- SiF3(ads) → SiF2(ads) + F(ads) on the Rh(211) surface: rev-vdW-DF2 Si-F distance in the transition state (breaking bond) 2.34 Å, magnitude of the transition state's imaginary frequency (rigid slab) 217 cm-1, net Bader charge on the adsorbate in the transition state -0.19 e, zero-point correction to the forward barrier -0.05 eV
- surface reaction SiClF3* → SiClF2* + F* on the Si-terminated PtSi(011) surface (axes b < a < c): rev-vdW-DF2 Si-F distance in the transition state (breaking bond) 1.78 Å, magnitude of the transition state's imaginary frequency (rigid slab) 157 cm-1, net Bader charge on the adsorbate in the transition state -0.47 e, zero-point correction to the forward barrier -0.05 eV
- SiF2(ads) → SiF(ads) + F(ads) on the W(110) surface: rev-vdW-DF2 Si-F distance in the transition state (breaking bond) 2.18 Å, magnitude of the transition state's imaginary frequency (rigid slab) 196 cm-1, net Bader charge on the adsorbate in the transition state -0.69 e, zero-point correction to the forward barrier -0.02 eV
- SiF(CH3)2(ads) → Si(CH3)2(ads) + F(ads) on the Ru(0001) surface: rev-vdW-DF2 Si-F distance in the transition state (breaking bond) 2.47 Å, magnitude of the transition state's imaginary frequency (rigid slab) 163 cm-1, net Bader charge on the adsorbate in the transition state -0.14 e, zero-point correction to the forward barrier -0.04 eV
- decomposition of adsorbed SiF3CH3 to adsorbed SiF2CH3 and adsorbed F on the silicon-terminated (10-11) face of hexagonal MoSi2: rev-vdW-DF2 Si-F distance in the transition state (breaking bond) 1.85 Å, magnitude of the transition state's imaginary frequency (rigid slab) 140 cm-1, net Bader charge on the adsorbate in the transition state -0.36 e, zero-point correction to the forward barrier -0.03 eV
- SiFN(CH3)2(a) → SiN(CH3)2(a) + F(a) on the Si-terminated (112) face of the tetragonal polymorph of WSi2: rev-vdW-DF2 Si-F distance in the transition state (breaking bond) 1.86 Å, magnitude of the transition state's imaginary frequency (rigid slab) 153 cm-1, net Bader charge on the adsorbate in the transition state -0.23 e, zero-point correction to the forward barrier -0.06 eV
- the reaction SiFCH3* → SiCH3* + F* on Si-terminated CoSi2(111): rev-vdW-DF2 Si-F distance in the transition state (breaking bond) 2.37 Å, magnitude of the transition state's imaginary frequency (rigid slab) 124 cm-1, net Bader charge on the adsorbate in the transition state -0.34 e, zero-point correction to the forward barrier -0.03 eV
- SiClF2(a) → SiClF(a) + F(a) on the Si-terminated (111) face of NiSi2: rev-vdW-DF2 Si-F distance in the transition state (breaking bond) 1.82 Å, magnitude of the transition state's imaginary frequency (rigid slab) 85 cm-1, net Bader charge on the adsorbate in the transition state -0.39 e, zero-point correction to the forward barrier -0.03 eV
- the reaction SiF2I* → SiFI* + F* on Si-terminated TaSi2(10-12): rev-vdW-DF2 Si-F distance in the transition state (breaking bond) 2.28 Å, magnitude of the transition state's imaginary frequency (rigid slab) 118 cm-1, net Bader charge on the adsorbate in the transition state -0.89 e, zero-point correction to the forward barrier -0.03 eV
- F atom transfer from adsorbed SiFCH3 to the Si-terminated C54-TiSi2(111) surface, leaving SiCH3*: rev-vdW-DF2 Si-F distance in the transition state (breaking bond) 2.27 Å, magnitude of the transition state's imaginary frequency (rigid slab) 166 cm-1, net Bader charge on the adsorbate in the transition state -0.64 e, zero-point correction to the forward barrier -0.03 eV
- SiFN(CH3)2* ⟶ SiN(CH3)2* + F* at the Si-terminated (011) facet of RhSi (MnP structure type, lattice constants b < a < c): rev-vdW-DF2 Si-F distance in the transition state (breaking bond) 2.06 Å, magnitude of the transition state's imaginary frequency (rigid slab) 103 cm-1, net Bader charge on the adsorbate in the transition state 0.12 e, zero-point correction to the forward barrier -0.05 eV
- the reaction SiClF2* → SiClF* + F* on Ru/Si-terminated CsCl-type RuSi(110): rev-vdW-DF2 Si-F distance in the transition state (breaking bond) 2.84 Å, magnitude of the transition state's imaginary frequency (rigid slab) 26 cm-1, net Bader charge on the adsorbate in the transition state -0.61 e, zero-point correction to the forward barrier -0.03 eV